Simulation summary

r2SCAN predicts that Ca6Zn5In (space group Cmmm) has a zz component of the In electric-field-gradient tensor in its principal axis system of -1.87 ×10²¹ V/m², an In quadrupolar asymmetry parameter η_Q of 0.31, a magnitude of C_Q(In) of 34.9 MHz and a highest ν_NQR(In) of 5.77 MHz.

r2SCAN gives YPt5Sb (space group P4/mmm) a zz component of the Y electric-field-gradient tensor in its principal axis system of -0.49 ×10²¹ V/m², an Y quadrupolar asymmetry parameter η_Q of 0.00, a zz component of the Sb electric-field-gradient tensor in its principal axis system of 1.74 ×10²¹ V/m², a Sb quadrupolar asymmetry parameter η_Q of 0.00, a magnitude of C_Q(Sb) of 22.9 MHz and a highest ν_NQR(Sb) of 6.87 MHz.

r2SCAN+rVV10 gives Ba5Hg2Sb4O2 (space group C2/m) a zz component of the O electric-field-gradient tensor in its principal axis system of 1.70 ×10²¹ V/m², an O quadrupolar asymmetry parameter η_Q of 0.08, a magnitude of C_Q(O) of 1.05 MHz and a highest ν_NQR(O) of 0.315 MHz.

r2SCAN+rVV10 gives Rb2CoCrSe4 (space group Fddd, no. 70) a zz component of the Rb electric-field-gradient tensor in its principal axis system of 1.20 ×10²¹ V/m², a Rb quadrupolar asymmetry parameter η_Q of 0.61, a magnitude of C_Q(Rb) of 3.87 MHz, a highest ν_NQR(Rb) of 2.05 MHz, a zz component of the Co electric-field-gradient tensor in its principal axis system of 6.32 ×10²¹ V/m² and a Co quadrupolar asymmetry parameter η_Q of 0.79.

r2SCAN predicts that Nb4AlC2As (space group P-6m2, no. 187) has a zz component of the Al electric-field-gradient tensor in its principal axis system of -4.36 ×10²¹ V/m², an Al quadrupolar asymmetry parameter η_Q of 0.00, a magnitude of C_Q(Al) of 15.4 MHz, a highest ν_NQR(Al) of 4.63 MHz, a zz component of the C electric-field-gradient tensor in its principal axis system of 0.14 ×10²¹ V/m² and a C quadrupolar asymmetry parameter η_Q of 0.00.

r2SCAN gives Pt4Cu4Au5 (space group I4/m, no. 87) a zz component of the Cu electric-field-gradient tensor in its principal axis system of -0.87 ×10²¹ V/m², a Cu quadrupolar asymmetry parameter η_Q of 0.28, a magnitude of C_Q(Cu) of 4.61 MHz and a highest ν_NQR(Cu) of 2.33 MHz.

r2SCAN gives La2Pd3CuAs4 (space group P-4m2, no. 115) a zz component of the La electric-field-gradient tensor in its principal axis system of 0.99 ×10²¹ V/m², a La quadrupolar asymmetry parameter η_Q of 0.85, a magnitude of C_Q(La) of 4.95 MHz, a highest ν_NQR(La) of 0.978 MHz, a zz component of the Cu electric-field-gradient tensor in its principal axis system of 0.54 ×10²¹ V/m² and a Cu quadrupolar asymmetry parameter η_Q of 0.00.

r2SCAN predicts that TaRhSi (space group Pnma) has a zz component of the Si electric-field-gradient tensor in its principal axis system of -0.73 ×10²¹ V/m² and a Si quadrupolar asymmetry parameter η_Q of 0.64.

r2SCAN gives CsK2AlO3 (space group C2/m, no. 12) a zz component of the Cs electric-field-gradient tensor in its principal axis system of 4.04 ×10²¹ V/m², a Cs quadrupolar asymmetry parameter η_Q of 0.93, a magnitude of C_Q(Cs) of 0.335 MHz, a highest ν_NQR(Cs) of 0.065 MHz, a zz component of the Al electric-field-gradient tensor in its principal axis system of 2.90 ×10²¹ V/m² and an Al quadrupolar asymmetry parameter η_Q of 0.04.

r2SCAN gives Y5Ir4In (space group P4/mmm) a zz component of the In electric-field-gradient tensor in its principal axis system of -13.3 ×10²¹ V/m², an In quadrupolar asymmetry parameter η_Q of 0.00, a magnitude of C_Q(In) of 248 MHz and a highest ν_NQR(In) of 41.3 MHz.

r2SCAN predicts that BaSrGa2Si2 (space group P63/mmc, no. 194) has a zz component of the Ba electric-field-gradient tensor in its principal axis system of -2.73 ×10²¹ V/m², a Ba quadrupolar asymmetry parameter η_Q of 0.00, a magnitude of C_Q(Ba) of 15.6 MHz, a highest ν_NQR(Ba) of 7.79 MHz, a zz component of the Sr electric-field-gradient tensor in its principal axis system of 1.41 ×10²¹ V/m² and a Sr quadrupolar asymmetry parameter η_Q of 0.00.

r2SCAN+U predicts that K2Cu3PdF12 (space group C2, no. 5) has a zz component of the K electric-field-gradient tensor in its principal axis system of -0.44 ×10²¹ V/m², a K quadrupolar asymmetry parameter η_Q of 0.82, a magnitude of C_Q(K) of 0.642 MHz and a highest ν_NQR(K) of 0.355 MHz.

r2SCAN gives Nb2CrRu (space group P4/mmm, no. 123) a zz component of the Nb electric-field-gradient tensor in its principal axis system of -0.39 ×10²¹ V/m², a Nb quadrupolar asymmetry parameter η_Q of 0.00, a magnitude of C_Q(Nb) of 2.99 MHz, a highest ν_NQR(Nb) of 0.499 MHz, a zz component of the Cr electric-field-gradient tensor in its principal axis system of 2.03 ×10²¹ V/m² and a Cr quadrupolar asymmetry parameter η_Q of 0.00.

r2SCAN+U+rVV10 predicts that CaAgCoCl5 (space group C2/c, no. 15) has a zz component of the Co electric-field-gradient tensor in its principal axis system of 1.43 ×10²¹ V/m², a Co quadrupolar asymmetry parameter η_Q of 0.79, a magnitude of C_Q(Co) of 14.6 MHz and a highest ν_NQR(Co) of 2.91 MHz.

r2SCAN gives CoInSn3 (space group C2/m, no. 12) a zz component of the Co electric-field-gradient tensor in its principal axis system of 1.26 ×10²¹ V/m², a Co quadrupolar asymmetry parameter η_Q of 0.15, a magnitude of C_Q(Co) of 12.8 MHz, a highest ν_NQR(Co) of 2.73 MHz, a zz component of the In electric-field-gradient tensor in its principal axis system of 13.2 ×10²¹ V/m² and an In quadrupolar asymmetry parameter η_Q of 0.54.

r2SCAN predicts that Ca2AgIn8 (space group P4/mmm, no. 123) has a zz component of the Ag electric-field-gradient tensor in its principal axis system of 0.10 ×10²¹ V/m² and an Ag quadrupolar asymmetry parameter η_Q of 0.00.

r2SCAN predicts that BaPdZn6 (space group P4/mmm) has a zz component of the Ba electric-field-gradient tensor in its principal axis system of -1.39 ×10²¹ V/m², a Ba quadrupolar asymmetry parameter η_Q of 0.00, a magnitude of C_Q(Ba) of 7.90 MHz, a highest ν_NQR(Ba) of 3.95 MHz, a zz component of the Pd electric-field-gradient tensor in its principal axis system of 1.95 ×10²¹ V/m² and a Pd quadrupolar asymmetry parameter η_Q of 0.00.

r2SCAN predicts that TlMgPS4 (space group P21/m, no. 11) has a zz component of the P electric-field-gradient tensor in its principal axis system of -0.67 ×10²¹ V/m² and a P quadrupolar asymmetry parameter η_Q of 0.42.

r2SCAN+U+rVV10 predicts that Na3Tl3CoBr8 (space group R-3m, no. 166) has a zz component of the Co electric-field-gradient tensor in its principal axis system of 7.03 ×10²¹ V/m², a Co quadrupolar asymmetry parameter η_Q of 0.00, a magnitude of C_Q(Co) of 71.4 MHz and a highest ν_NQR(Co) of 15.3 MHz.

r2SCAN+rVV10 gives Nb3TeI4Cl3 (space group P3m1, no. 156) a zz component of the Cl electric-field-gradient tensor in its principal axis system of -5.22 ×10²¹ V/m², a Cl quadrupolar asymmetry parameter η_Q of 0.08, a magnitude of C_Q(Cl) of 10.3 MHz and a highest ν_NQR(Cl) of 5.17 MHz.

r2SCAN predicts that HfCoRhCu (space group Pmmm) has a zz component of the Hf electric-field-gradient tensor in its principal axis system of 3.74 ×10²¹ V/m², a Hf quadrupolar asymmetry parameter η_Q of 0.16, a magnitude of C_Q(Hf) of 304 MHz, a highest ν_NQR(Hf) of 65.1 MHz, a zz component of the Co electric-field-gradient tensor in its principal axis system of 4.49 ×10²¹ V/m² and a Co quadrupolar asymmetry parameter η_Q of 0.07.

r2SCAN predicts that NbCo2Ni (space group R-3m, no. 166) has a zz component of the Co electric-field-gradient tensor in its principal axis system of 1.36 ×10²¹ V/m², a Co quadrupolar asymmetry parameter η_Q of 0.65, a magnitude of C_Q(Co) of 13.8 MHz, a highest ν_NQR(Co) of 2.83 MHz, a zz component of the Ni electric-field-gradient tensor in its principal axis system of 2.53 ×10²¹ V/m² and a Ni quadrupolar asymmetry parameter η_Q of 0.68.

r2SCAN gives LiTlPbO4 (space group Imma, no. 74) a zz component of the Pb electric-field-gradient tensor in its principal axis system of 11.3 ×10²¹ V/m² and a Pb quadrupolar asymmetry parameter η_Q of 0.86.

r2SCAN+rVV10 gives La5InTe4 (space group I4/m, no. 87) a zz component of the In electric-field-gradient tensor in its principal axis system of 3.88 ×10²¹ V/m², an In quadrupolar asymmetry parameter η_Q of 0.00, a magnitude of C_Q(In) of 72.4 MHz, a highest ν_NQR(In) of 12.1 MHz, a zz component of the Te electric-field-gradient tensor in its principal axis system of 2.78 ×10²¹ V/m² and a Te quadrupolar asymmetry parameter η_Q of 0.47.

r2SCAN predicts that Rh4PtGa (space group Cmmm) has a zz component of the Ga electric-field-gradient tensor in its principal axis system of 1.78 ×10²¹ V/m², a Ga quadrupolar asymmetry parameter η_Q of 1, a magnitude of C_Q(Ga) of 7.38 MHz and a highest ν_NQR(Ga) of 4.26 MHz.

r2SCAN+rVV10 predicts that YICl (space group C2/m, no. 12) has a zz component of the Cl electric-field-gradient tensor in its principal axis system of -2.44 ×10²¹ V/m², a Cl quadrupolar asymmetry parameter η_Q of 0.37, a magnitude of C_Q(Cl) of 4.81 MHz and a highest ν_NQR(Cl) of 2.46 MHz.

r2SCAN+rVV10 predicts that Cs2NiAs2 (space group Cmcm, no. 63) has a zz component of the Ni electric-field-gradient tensor in its principal axis system of -4.84 ×10²¹ V/m², a Ni quadrupolar asymmetry parameter η_Q of 0.30, a magnitude of C_Q(Ni) of 18.9 MHz, a highest ν_NQR(Ni) of 9.62 MHz, a zz component of the As electric-field-gradient tensor in its principal axis system of 18.3 ×10²¹ V/m² and an As quadrupolar asymmetry parameter η_Q of 0.06.

r2SCAN gives Hf2NiAs2 (space group P63/mmc) a zz component of the Hf electric-field-gradient tensor in its principal axis system of -2.94 ×10²¹ V/m², a Hf quadrupolar asymmetry parameter η_Q of 0.00, a magnitude of C_Q(Hf) of 240 MHz, a highest ν_NQR(Hf) of 51.4 MHz, a zz component of the Ni electric-field-gradient tensor in its principal axis system of -1.99 ×10²¹ V/m² and a Ni quadrupolar asymmetry parameter η_Q of 0.00.

r2SCAN+rVV10 predicts that CsAgYBr6 (space group C2, no. 5) has a zz component of the Y electric-field-gradient tensor in its principal axis system of -4.14 ×10²¹ V/m² and an Y quadrupolar asymmetry parameter η_Q of 0.12.

r2SCAN+rVV10 predicts that MgP4O6Cl10 (space group P-1, no. 2) has a zz component of the Mg electric-field-gradient tensor in its principal axis system of -0.59 ×10²¹ V/m², a Mg quadrupolar asymmetry parameter η_Q of 0.57, a magnitude of C_Q(Mg) of 2.82 MHz and a highest ν_NQR(Mg) of 0.800 MHz.

r2SCAN gives wadeite-type Tl2TiSi3O9 a zz component of the Tl electric-field-gradient tensor in its principal axis system of 9.45 ×10²¹ V/m², a Tl quadrupolar asymmetry parameter η_Q of 0.00, a zz component of the Ti electric-field-gradient tensor in its principal axis system of -1.09 ×10²¹ V/m², a Ti quadrupolar asymmetry parameter η_Q of 0.00, a magnitude of C_Q(Ti) of 6.48 MHz and a highest ν_NQR(Ti) of 1.39 MHz.

r2SCAN gives CaYAgS3 (space group C2/m, no. 12) a zz component of the Y electric-field-gradient tensor in its principal axis system of -0.78 ×10²¹ V/m² and an Y quadrupolar asymmetry parameter η_Q of 0.84.